Computed values

Within r2SCAN, La4O4S3 [Amm2] is found to have an average La vibrational frequency ω_av of 138 cm⁻¹, an average O vibrational frequency ω_av of 364 cm⁻¹ and an average S vibrational frequency ω_av of 204 cm⁻¹.
calcium ferrite-type CaAl2O4 [Pnma, orthorhombic] was studied in r2SCAN, where its average Ca vibrational frequency ω_av equals 277 cm⁻¹, its average Al vibrational frequency ω_av equals 413 cm⁻¹ and its average O vibrational frequency ω_av equals 496 cm⁻¹.
Sr2Mn2O5 [Pbam] was studied in r2SCAN+U, where its average Sr vibrational frequency ω_av equals 143 cm⁻¹, its average Mn vibrational frequency ω_av equals 293 cm⁻¹ and its average O vibrational frequency ω_av equals 388 cm⁻¹.
Sm(SeO3)Cl [Pnma] was studied in r2SCAN, where its average Sm vibrational frequency ω_av equals 134 cm⁻¹, its average Se vibrational frequency ω_av equals 256 cm⁻¹, its average Cl vibrational frequency ω_av equals 137 cm⁻¹ and its average O vibrational frequency ω_av equals 420 cm⁻¹.
Within r2SCAN+rVV10, K2CuP [Cmcm, orthorhombic] is found to have an average K vibrational frequency ω_av of 112 cm⁻¹, an average Cu vibrational frequency ω_av of 129 cm⁻¹ and an average P vibrational frequency ω_av of 231 cm⁻¹.
Within r2SCAN, B2 ScRu [Pm-3m] is found to have an average Sc vibrational frequency ω_av of 212 cm⁻¹ and an average Ru vibrational frequency ω_av of 138 cm⁻¹.
SrCa2SbN [P4/mmm, tetragonal] was studied in r2SCAN, where its average Sr vibrational frequency ω_av equals 127 cm⁻¹, its average Ca vibrational frequency ω_av equals 167 cm⁻¹, its average Sb vibrational frequency ω_av equals 91 cm⁻¹ and its average N vibrational frequency ω_av equals 358 cm⁻¹.
Within r2SCAN+rVV10, Ba4Fe2S4I5 [I4/m] is found to have an average Ba vibrational frequency ω_av of 75 cm⁻¹, an average Fe vibrational frequency ω_av of 222 cm⁻¹, an average S vibrational frequency ω_av of 235 cm⁻¹ and an average I vibrational frequency ω_av of 66 cm⁻¹.
Within r2SCAN, Ge3Si2O(PO4)6 [P-31c, trigonal] is found to have an average Ge vibrational frequency ω_av of 287 cm⁻¹, an average Si vibrational frequency ω_av of 612 cm⁻¹, an average P vibrational frequency ω_av of 665 cm⁻¹ and an average O vibrational frequency ω_av of 550 cm⁻¹.
Within r2SCAN, BaCu2CoSe4 [Ama2] is found to have an average Ba vibrational frequency ω_av of 78 cm⁻¹, an average Cu vibrational frequency ω_av of 137 cm⁻¹, an average Co vibrational frequency ω_av of 193 cm⁻¹ and an average Se vibrational frequency ω_av of 136 cm⁻¹.
CaCoSi4O10 [Ccce, orthorhombic] was studied in r2SCAN+U, where its average Ca vibrational frequency ω_av equals 203 cm⁻¹, its average Co vibrational frequency ω_av equals 211 cm⁻¹, its average Si vibrational frequency ω_av equals 603 cm⁻¹ and its average O vibrational frequency ω_av equals 510 cm⁻¹.
Within r2SCAN, Y2WO6 [P212121] is found to have an average Y vibrational frequency ω_av of 183 cm⁻¹, an average W vibrational frequency ω_av of 192 cm⁻¹ and an average O vibrational frequency ω_av of 445 cm⁻¹.
WMo3Te2Se2S4 [P3m1] was studied in r2SCAN+rVV10, where its first moment of the normalized phonon density of states equals 230 cm⁻¹, its Θ_D from the first moment of the phonon DOS equals 442 K, its widest phononic band gap equals 13 cm⁻¹, its ZPVE equals 42.8 meV atom⁻¹ and its specific isochoric heat capacity c_v at T = 298 K equals 0.263 J/g·K.
beta-gallium sesquiselenide [Cc, monoclinic] was studied in r2SCAN, where its average Ga vibrational frequency ω_av equals 174 cm⁻¹ and its average Se vibrational frequency ω_av equals 149 cm⁻¹.
Within r2SCAN+rVV10, AlPSe4 [I222, orthorhombic] is found to have an average Al vibrational frequency ω_av of 310 cm⁻¹, an average P vibrational frequency ω_av of 376 cm⁻¹ and an average Se vibrational frequency ω_av of 135 cm⁻¹.
TiCrP [P-62m, hexagonal] was studied in r2SCAN, where its average Ti vibrational frequency ω_av equals 238 cm⁻¹, its average Cr vibrational frequency ω_av equals 271 cm⁻¹ and its average P vibrational frequency ω_av equals 356 cm⁻¹.
Within r2SCAN+U, KCrV2O7 [P2/c, monoclinic] is found to have an average K vibrational frequency ω_av of 109 cm⁻¹, an average Cr vibrational frequency ω_av of 313 cm⁻¹, an average V vibrational frequency ω_av of 366 cm⁻¹ and an average O vibrational frequency ω_av of 462 cm⁻¹.
Within r2SCAN, TmPdSn [P-62m] is found to have an average Tm vibrational frequency ω_av of 92 cm⁻¹, an average Pd vibrational frequency ω_av of 118 cm⁻¹ and an average Sn vibrational frequency ω_av of 128 cm⁻¹.
Within r2SCAN, α-PbAlO(BO3) is found to have an average Pb vibrational frequency ω_av of 95 cm⁻¹, an average Al vibrational frequency ω_av of 407 cm⁻¹, an average B vibrational frequency ω_av of 905 cm⁻¹ and an average O vibrational frequency ω_av of 517 cm⁻¹.
Ir2Al9 [P21/c] was studied in r2SCAN, where its average Ir vibrational frequency ω_av equals 139 cm⁻¹ and its average Al vibrational frequency ω_av equals 253 cm⁻¹.
C4H11GaN2S2 [P2_1/c, monoclinic] was studied in r2SCAN+rVV10, where its average N vibrational frequency ω_av equals 738 cm⁻¹, its average H vibrational frequency ω_av equals 1721 cm⁻¹, its average Ga vibrational frequency ω_av equals 183 cm⁻¹, its average C vibrational frequency ω_av equals 831 cm⁻¹ and its average S vibrational frequency ω_av equals 229 cm⁻¹.
Within r2SCAN, LuTa3O9 [Pnma] is found to have an average Lu vibrational frequency ω_av of 118 cm⁻¹, an average Ta vibrational frequency ω_av of 186 cm⁻¹ and an average O vibrational frequency ω_av of 471 cm⁻¹.
Er3BeCrS7 [P6_3, hexagonal] was studied in r2SCAN, where its average Er vibrational frequency ω_av equals 99 cm⁻¹, its average Be vibrational frequency ω_av equals 484 cm⁻¹, its average Cr vibrational frequency ω_av equals 233 cm⁻¹ and its average S vibrational frequency ω_av equals 252 cm⁻¹.
YCu3V4O12 [C2/m, monoclinic] was studied in r2SCAN+U, where its first moment of the normalized phonon density of states equals 346 cm⁻¹, its Θ_D from the first moment of the phonon DOS equals 663 K, its widest phononic band gap equals 23 cm⁻¹, its ZPVE equals 64.3 meV atom⁻¹ and its specific isochoric heat capacity c_v at T = 298 K equals 0.577 J/g·K.
Within r2SCAN+rVV10, SrCaAuSb [F-43m, cubic] is found to have an average Sr vibrational frequency ω_av of 111 cm⁻¹, an average Ca vibrational frequency ω_av of 139 cm⁻¹, an average Au vibrational frequency ω_av of 35 cm⁻¹ and an average Sb vibrational frequency ω_av of 95 cm⁻¹.
Within r2SCAN, ordered Sr2CuW0.5Mo0.5O6 [P4/m, tetragonal] is found to have an average Sr vibrational frequency ω_av of 124 cm⁻¹, an average Cu vibrational frequency ω_av of 207 cm⁻¹, an average W vibrational frequency ω_av of 193 cm⁻¹, an average Mo vibrational frequency ω_av of 265 cm⁻¹ and an average O vibrational frequency ω_av of 404 cm⁻¹.
ZrMnSi [Pnma, orthorhombic] was studied in r2SCAN, where its average Zr vibrational frequency ω_av equals 176 cm⁻¹, its average Mn vibrational frequency ω_av equals 207 cm⁻¹ and its average Si vibrational frequency ω_av equals 320 cm⁻¹.
RhSbSe4 [C2/m, monoclinic] was studied in r2SCAN+rVV10, where its average Rh vibrational frequency ω_av equals 195 cm⁻¹, its average Sb vibrational frequency ω_av equals 146 cm⁻¹ and its average Se vibrational frequency ω_av equals 158 cm⁻¹.
Within r2SCAN, Sr3GdRhO6 [R-3c] is found to have an average Sr vibrational frequency ω_av of 143 cm⁻¹, an average Gd vibrational frequency ω_av of 152 cm⁻¹, an average Rh vibrational frequency ω_av of 247 cm⁻¹ and an average O vibrational frequency ω_av of 380 cm⁻¹.
Within r2SCAN, CuAu-ordered CuInS2 [P-4m2] is found to have an average Cu vibrational frequency ω_av of 108 cm⁻¹, an average In vibrational frequency ω_av of 124 cm⁻¹ and an average S vibrational frequency ω_av of 263 cm⁻¹.
Within r2SCAN, Pr2ThS5 [Pnma, orthorhombic] is found to have an average Pr vibrational frequency ω_av of 106 cm⁻¹, an average Th vibrational frequency ω_av of 104 cm⁻¹ and an average S vibrational frequency ω_av of 225 cm⁻¹.
Within r2SCAN, LaIrF7 [P2_1/c, monoclinic] is found to have an average La vibrational frequency ω_av of 143 cm⁻¹, an average Ir vibrational frequency ω_av of 196 cm⁻¹ and an average F vibrational frequency ω_av of 296 cm⁻¹.